formula, symmetry, functional, remark, result
TiAg2Sb, "P4/mmm, no. 123", MS-B86bl, -, V/N 18.3 Å³/atom
LaCo2Ge2, "I4/mmm, no. 139", PET-OMAD-S (machine-learned potential), -, V/N 16.5 Å³/atom
Na2In2SiGe3O12, P1, r2SCAN, -, me* 0.36 mₑ
MnGe4SSe4, "R3m, no. 160", HSE06, not the ground state, theoretical Eg 0.90 eV